First-principles data

With rev-vdW-DF2 with spin-orbit coupling, we obtain for an H-stacked WS₂-on-MoS₂ bilayer in metal-over-metal (AbA CbC) registry (stacking listed bottom to top, anions in uppercase, strained to a common in-plane lattice constant, symmetric dual-gate doping, electronic temperature 300 K, fixed atomic positions) (remark: not checked against measurements) an electronic free energy relative to AbA BaB stacking with 3×10¹³ electrons per cm² of 18.71 meV per unit cell.